Relaxed structures from a DFT study of interstitial N near the interface of amorphous Al2O3 on amorphous InGa3Zn2O8

They can include metastable forms and reference structures, such as a clean host or a free molecule. Learned potentials proposed many of the starting structures, and made any amorphous part.

A periodic cell (Al104Ga60In20NO316Zn40, charge +2, net moment 1 μB), relaxed in HSE06:
541
Lattice="11 11 0 -11 11 0 0 0 25.3497" pbc="T T T"
Ga -2.641 3.911 0.198
O -3.182 9.311 0.205
O 7.919 9.361 0.265
O 0.283 9.964 0.281
In 2.474 14.891 0.328
O 0.329 20.981 0.28
In 2.488 3.908 0.393
Zn -3.875 11.097 0.568
O -5.409 7.14 0.665
Zn 7.582 11.313 0.709
Zn -7.395 11.714 0.655
Zn 3.546 11.74 0.681
N -1.873 16.746 0.836
O 5.846 7.184 0.901
Ga -1.436 9.124 0.939
Ga -5.429 16.233 0.86
O 3.731 5.477 1.023
Ga 3.314 7.313 0.985
Ga 5.496 16.188 0.955
Ga 3.55 18.364 0.96
Ga -1.36 20.128 0.987
O -2.071 5.475 1.122
O -5.163 14.076 1.097
O 3.643 16.466 1.131
In -0.068 6.198 1.21
O 1.463 7.723 1.169
O 5.743 14.19 1.191
O 1.671 18.919 1.236
O -2.727 17.292 1.367
In 0.347 17.371 1.527
O -2.018 2.852 1.589
Zn -0.08 2.931 1.646
O 0.078 12.167 1.631
Zn -0.221 14.057 1.644
O -2.092 14.741 1.558
O 0.389 1.05 1.746
O 3.268 10.159 1.739
O -7.973 13.341 1.656
O 2.889 13.35 1.683
O -7.642 10.192 1.756
Zn 1.438 9.697 1.863
Zn -9.508 9.911 1.89
O -2.053 10.496 2.17
O 9.004 10.602 2.175
O -4.81 11.287 2.234
O 6.278 11.386 2.158
O 0.778 4.517 2.317
O -1.127 7.79 2.323
O -0.976 18.895 2.39
O 0.675 15.535 2.476
Ga -4.989 13.052 2.594
Ga 6.025 13.118 2.61
O 3.971 7.786 2.66
O -6.993 7.865 2.747
O -4.93 16.346 2.735
O -5.027 5.504 2.783
Zn -2.686 6.399 2.763
Ga 5.723 7.245 2.994
O -3.739 7.979 3.111
Ga -0.729 11.385 3.1
Ga 10.299 11.48 3.147
Zn -3.058 15.255 3.225
Zn -2.305 3.659 3.281
O 7.296 8.112 3.284
Ga -5.359 7.271 3.36
Ga -8.158 13.054 3.437
Ga -7.081 9.902 3.46
O 0.381 9.859 3.545
In -3.692 9.983 3.501
Ga 3.838 9.971 3.451
In 7.264 10.141 3.51
Ga 2.794 13.079 3.469
O 0.461 21.004 3.644
O -3.612 13.472 3.734
O -6.325 13.569 3.838
O 0.996 6.761 3.888
Ga -0.267 8.09 3.943
O 7.268 13.447 3.928
O 4.637 13.551 3.859
Zn -6.219 15.615 3.942
Zn 4.764 15.581 3.915
O 1.025 17.798 3.852
Ga -0.09 19.253 3.963
Ga 1.275 4.855 4.072
O 2.803 11.409 4.116
Zn 2.885 7.157 4.234
O -8.033 11.409 4.154
Ga 1.286 15.837 4.169
O -1.009 1.934 4.278
O -2.308 5.233 4.302
O -0.919 12.746 4.326
Zn 2.899 18.154 4.292
O -5.548 9.734 4.446
O 5.395 9.905 4.394
Zn -2.558 18.132 4.372
O 1.774 2.984 4.553
O 1.768 13.986 4.648
O 3.112 5.228 4.666
O 3.111 16.23 4.695
O -2.48 16.316 4.661
O 2.967 8.954 4.937
O 5.148 7.236 4.975
O -8.041 8.95 5.004
O -2.424 10.696 4.983
O 8.656 10.742 4.973
Zn 1.574 10.349 5.103
Ga -2.674 12.583 5.107
O -5.901 7.2 5.164
Zn -9.292 10.459 5.184
Ga 8.299 12.573 5.228
O -1.149 19.023 5.458
O -0.945 8.047 5.622
Ga -5.622 13.454 5.59
Ga 5.459 13.463 5.569
O -5.132 15.228 5.642
O 5.904 15.264 5.623
O 0.537 4.721 5.819
Zn -0.279 13.882 5.831
Zn -0.318 2.957 5.903
Ga 4.634 8.857 5.876
O 0.509 15.716 5.87
Ga -6.407 8.841 5.989
O -4.382 12.197 6.002
O 6.642 12.185 6.123
In -3.199 5 6.208
Zn 4.789 5.964 6.338
Zn 4.8 16.834 6.435
O -2.257 2.884 6.521
In 2.427 3.875 6.526
O -2.23 13.813 6.496
Zn -0.245 6.363 6.589
In 2.423 14.853 6.596
In -3.282 15.82 6.562
In -1.873 9.591 6.702
In 9.161 9.666 6.731
O 0.607 10.291 6.713
Zn -0.253 17.285 6.733
O 0.573 21.281 6.69
O -7.023 13.414 6.769
O 4.046 13.454 6.759
O 4.529 10.442 6.946
O -6.488 10.45 6.991
O -3.911 9.203 7.229
O 7.134 9.216 7.216
Ga -4.706 10.845 7.252
Ga 6.283 10.826 7.356
O 1.367 18.086 7.408
O 0.947 2.476 7.461
O -1.809 5.737 7.459
O 1.333 7.063 7.507
O 0.94 13.484 7.484
O -1.816 16.788 7.604
O -4.744 17.09 7.617
O 3.662 5.106 7.697
O -4.695 6.02 7.667
O 4.234 8.05 7.696
O -6.785 8.062 7.792
Ga 0.866 8.758 7.804
Zn -9.542 11.592 7.848
Zn 1.488 11.617 7.779
O 3.617 16.093 7.765
Ga 0.897 19.757 7.8
O -2.076 11.243 8.1
O 8.94 11.292 8.138
O -0.874 19.731 8.376
O -0.88 8.852 8.483
Ga -6.543 12.915 8.471
Ga 4.448 12.924 8.465
In -2.937 13.143 8.472
In 8.04 13.228 8.499
Ga 3.858 9.779 8.605
O -4.865 12.129 8.645
Zn 2.9 6.726 8.697
Ga -7.125 9.806 8.69
O 6.133 12.164 8.695
O -3.896 14.992 8.722
Zn 2.903 17.712 8.71
In -4.814 7.842 8.786
In 6.178 7.855 8.767
O 2.061 9.5 8.94
O -8.964 9.573 8.918
O -7.835 11.746 8.931
O 3.152 11.732 8.875
Ga -5.63 15.859 8.851
Ga 5.465 15.841 8.976
O -3.867 4.002 9.09
Ga 0.381 2.776 9.24
Zn -2.211 5.152 9.236
Ga 0.357 13.737 9.263
Zn -2.166 16.082 9.342
O -1.348 3.229 9.53
O -1.385 14.2 9.546
O 5.464 9.709 9.591
O 0.287 0.906 9.738
O -5.543 9.669 9.682
O 0.271 11.877 9.736
O -6.474 14.309 9.659
O 4.495 14.302 9.666
O 1.646 3.973 9.836
Ga -1.379 10.918 9.807
O 1.607 14.962 9.845
O 4.842 6.309 9.931
Ga -1.488 7.913 9.933
Ga 9.607 11.013 9.865
Ga -1.521 18.896 9.863
O -6.135 6.306 9.98
O -3.204 7.301 9.967
O -3.236 18.312 9.966
O -0.901 6.244 10.355
Zn -9.036 11.101 10.428
Zn 1.965 11.056 10.378
O -0.944 17.258 10.436
Zn -4.708 11.208 10.565
Zn 6.272 11.246 10.562
O -2.788 11.987 10.558
O 8.203 12.041 10.595
O 2.097 17.945 10.6
O 2.165 6.931 10.664
Ga 3.107 3.355 10.838
Ga 3.086 14.356 10.84
O -1.198 20.472 10.929
O -1.193 9.469 11.011
In 0.776 5.439 11.179
In 0.759 16.422 11.175
O -8.013 9.811 11.368
O 2.997 9.815 11.377
O 2.447 12.771 11.54
O -8.534 12.784 11.572
In -1.859 2.636 11.672
Ga 4.412 6.38 11.74
In -1.867 13.543 11.699
Zn -3.17 17.318 11.749
Zn -3.156 6.332 11.758
Ga 4.456 17.369 11.784
Ga 2.214 8.302 11.94
Ga 2.209 19.283 11.898
O -0.015 3.58 11.98
O 3.567 4.676 12.045
O -0.039 14.529 11.981
O 3.555 15.678 12.048
O -5.67 12.005 12.072
O 5.328 12.031 12.069
O -2.817 15.433 12.117
O -2.791 4.477 12.163
O -4.915 6.924 12.425
O 6.059 6.914 12.389
Zn -7.294 11.121 12.597
Zn 3.706 11.149 12.572
O -0.686 1.138 12.817
Ga 1.097 12.547 12.837
Ga -1.145 20.072 12.78
Ga 1.105 1.562 12.856
Ga -1.132 9.1 12.873
O -0.686 12.079 12.853
O -2.521 18.853 12.933
O 3.506 7.466 13.003
O -2.496 7.854 12.976
O 0.643 8.331 13.022
O 3.485 18.452 12.989
O 0.625 19.3 12.965
O 0.641 5.659 13.297
O 0.657 16.613 13.275
Ga -4.807 12.844 13.423
Ga 6.194 12.874 13.413
Ga 6.72 8.243 13.523
O 1.996 11.083 13.542
Ga -4.251 8.248 13.566
O -9.028 11.07 13.551
O -2.961 13.097 13.62
O 8.037 13.124 13.622
Al 0.068 4.071 13.701
O -4.996 14.655 13.685
O 5.997 14.679 13.678
Al 0.062 15.036 13.698
Al -3.174 4.099 13.846
Zn 4.139 4.154 13.78
O -4.437 10.04 13.806
O 6.55 10.034 13.774
Al -3.175 15.082 13.825
Zn 4.12 15.149 13.785
O 1.298 2.877 14.087
O 1.299 13.851 14.083
Al 0.72 18.033 14.247
Al 0.721 7.06 14.303
O 9.716 10.037 14.338
O -1.27 10.023 14.458
O -1.444 4.04 14.601
Ga -1.541 11.936 14.609
Ga 9.448 11.967 14.561
O -1.452 15.027 14.593
O -3.491 5.608 14.807
Al -7.258 7.491 14.847
Al 3.762 7.493 14.839
O -3.486 16.597 14.791
O 4.236 5.707 15.038
O 4.217 16.705 15.035
O -5.213 7.614 15.105
O 5.806 7.611 15.097
O -7.635 9.295 15.094
O 3.399 9.302 15.093
O -5.472 12.358 15.13
O 5.532 12.365 15.117
Al -8.999 10.466 15.19
Al 2.039 10.477 15.168
O 2.116 6.785 15.284
O -0.65 7.283 15.349
Al -4.512 10.842 15.344
Al 6.495 10.846 15.307
O 2.088 17.774 15.267
O -0.674 18.271 15.255
O 3.324 3.433 15.506
O 3.31 14.43 15.512
Al -5.109 5.792 15.639
Al -5.093 16.786 15.639
Al -2.214 6.497 15.749
Al -2.213 17.481 15.739
Al -1.045 19.991 15.79
O -0.448 1.908 15.88
Al 1.468 2.522 15.857
Al 2.587 5.125 15.895
O -2.916 11.372 15.925
O 8.098 11.359 15.895
O -0.435 12.906 15.899
Al 1.468 13.509 15.859
Al 2.559 16.119 15.893
Al -1.016 8.994 15.967
O 0.718 9.653 16.048
O 0.89 4.287 16.135
O -2.706 8.221 16.099
O -8.708 11.964 16.05
O 2.322 11.962 16.061
O 0.858 15.273 16.124
O -2.682 19.225 16.085
O 0.635 20.654 16.062
Al -6.179 13.699 16.177
Al 4.818 13.7 16.173
Al -1.13 3.57 16.396
Al -1.104 14.58 16.406
O -5.248 9.801 16.535
O 5.782 9.81 16.514
O -5.131 15.122 16.499
O 5.857 15.124 16.485
Al -4.379 8.215 16.743
Al 6.638 8.223 16.726
Al -6.917 9.357 16.738
Al 4.117 9.366 16.726
O -2.843 2.861 16.94
O -1.955 5.179 16.934
O -1.939 16.184 16.939
O -6.917 7.641 16.982
O 4.122 7.656 17.009
O -2.818 13.87 16.954
O -4.256 6.374 17.18
O -4.224 17.378 17.174
Al -3.615 4.408 17.357
Al -3.597 15.408 17.365
Al -2.936 12.215 17.487
Al 8.063 12.2 17.466
O 2.724 5.317 17.633
O -8.109 10.178 17.614
O 2.967 10.198 17.646
O 2.687 16.309 17.628
O -6.633 12.921 17.653
O 4.396 12.941 17.666
O 1.616 2.531 17.812
Al 1.215 9.62 17.777
O 1.623 13.531 17.82
Al 1.131 20.596 17.815
Al -8.273 12.005 17.918
Al 2.77 12.025 17.926
O -0.72 9.114 18.096
Al 2.943 17.979 18.145
O -0.625 3.459 18.218
Al 1.262 4.348 18.22
Al 2.962 6.99 18.154
O 1.494 7.958 18.238
O -4.372 11.623 18.336
O 6.634 11.612 18.334
O -0.613 14.466 18.261
Al 1.253 15.345 18.265
O 1.477 18.933 18.259
O -0.694 20.1 18.273
O -4.072 8.529 18.469
O 6.941 8.549 18.451
O -1.535 11.823 18.494
O 9.436 11.804 18.505
Al -0.001 1.806 18.562
O 0.209 5.731 18.583
O -10.036 11.21 18.608
O 0.991 11.196 18.614
Al 0.028 12.809 18.584
O 0.199 16.726 18.662
Al -3.649 6.829 18.924
Al -3.66 17.854 18.923
Al -1.439 5.056 18.956
Al -0.149 7.43 18.955
Al -1.445 16.053 19.015
Al -0.17 18.436 19.023
O -3.397 4.774 19.076
O -1.908 6.865 19.087
O -3.404 15.738 19.098
O -1.932 17.841 19.133
Al -5.808 12.517 19.186
Al 5.23 12.553 19.208
Al -1.422 10.251 19.335
Al -4.53 10.053 19.383
Al 6.481 10.073 19.371
Al 9.53 10.252 19.403
O -6.202 9.353 19.601
O 4.858 9.347 19.708
O -7.519 11.887 19.657
O 3.501 11.924 19.672
O 3.605 17.797 19.747
O 3.556 6.828 19.788
O 1.973 4.256 20.02
O 1.979 15.25 20.035
O -4.916 6.441 20.102
O 6.051 6.44 20.07
O -5.025 13.909 20.125
O 6.069 13.901 20.117
O -2.925 10.072 20.202
O 0.539 1.898 20.272
O 8.026 10.035 20.268
O 0.572 12.889 20.299
Al 1.113 11.136 20.489
Al -9.957 11.156 20.492
Al -4.797 15.703 20.479
Al 6.248 15.692 20.501
Al -5.999 7.827 20.587
O -8.867 9.723 20.584
O 2.236 9.724 20.613
O -5.194 11.44 20.615
O 5.803 11.465 20.634
O -1.135 4.709 20.691
O 0.288 7.493 20.675
Al 5.009 7.822 20.667
Al -7.186 10.403 20.651
Al 3.903 10.483 20.699
Al 3.012 5.497 20.78
O -0.446 10.316 20.77
O -1.171 15.724 20.788
Al 3.059 16.482 20.761
O 0.246 18.47 20.75
O -0.51 21.371 20.836
Al 1.399 3.059 21.196
Al 1.442 14.051 21.237
O 4.476 15.581 21.347
O 4.458 4.654 21.415
Al -4.421 12.806 21.43
Al 0.142 5.824 21.53
Al 1.845 8.125 21.532
Al 6.653 12.821 21.471
Al 1.803 19.145 21.548
O -4.68 8.623 21.563
Al 0.216 16.792 21.592
O 6.356 8.481 21.716
O -7.306 8.26 21.84
Al -3.27 9.516 21.841
O 1.899 6.238 21.916
O 3.706 8.146 21.927
Al 7.697 9.517 21.934
O -2.726 13.225 21.909
O 1.981 17.283 21.891
O -3.714 4.84 22.013
O 8.336 13.309 21.965
Al -2.176 14.985 22.027
O -3.759 15.843 22
Al -2.051 4.143 22.118
O -8.217 13.45 22.186
O 2.816 13.419 22.211
O -9.897 11.399 22.29
O 1.134 11.357 22.285
O 0.529 3.985 22.377
O 0.652 15.058 22.409
O -7.012 10.928 22.453
O 4.016 10.902 22.525
Al -0.25 10.149 22.571
Al -6.8 14.394 22.62
Al 4.229 14.39 22.632
Al -0.282 21.193 22.623
O -1.797 9.031 22.693
O -1.05 6.026 22.824
O -5.315 13.425 22.837
O 5.716 13.453 22.841
O -1.786 20.044 22.753
O -3.807 10.998 22.856
O 7.196 11.059 22.886
O 0.913 8.803 23.036
Al -8.425 11.85 23.009
Al 2.585 11.837 23.048
O -0.747 17.052 23.065
O 0.909 19.842 23.068
Al -4.34 5.721 23.414
O -5.901 6.365 23.36
Al -6.725 7.858 23.424
Al -5.548 10.69 23.421
Al -2.502 12.189 23.376
Al -4.29 16.812 23.4
Al -1.652 7.463 23.544
Al 4.325 7.949 23.528
Al 8.512 12.337 23.463
Al 5.475 10.805 23.57
Al -1.52 18.501 23.613
O 5.159 6.448 23.656
O -0.964 11.464 23.814
O -1.733 14.797 23.776
O -1.683 3.759 23.917
O 10.034 11.503 23.888
Al 0.074 4.04 24.032
O -3.331 7.07 23.991
Al -0.001 15.351 24.006
O -3.227 18.094 24.029
O -5.552 9.076 24.11
O 5.498 9.15 24.226
O -6.94 14.408 24.39
O 4.097 14.506 24.391
O 2.978 18.985 24.6
O 2.967 8.07 24.661
O -8.81 11.642 24.68
O 2.1 11.741 24.706
Al -5.356 13.505 24.712
O -4.319 4.558 24.816
Al 1.101 8.435 24.78
O -3.372 12.827 24.819
Al 5.753 13.602 24.753
O -4.297 15.593 24.769
Al 1.181 19.451 24.812
O -5.732 11.729 24.879
O 5.134 11.89 24.91
O 7.574 12.907 24.865
O 0.972 5.203 24.995
O -0.685 7.761 25.002
Al -4.356 8.116 25.004
O 0.41 13.813 25.032
O 0.568 2.662 25.061
Al 6.733 8.176 25.07
O 0.986 16.298 25.15
O -0.6 18.775 25.108
Al 0.459 0.815 25.197
Al 0.372 11.914 25.173
Ga -2.804 14.559 25.264
